Computed values

When the (110) surface of AgIn4 in I4/mmm (9.3 Å film) is calculated with MACE-MPA-0 (machine-learned potential), the γ_surf is 0.4 J/m².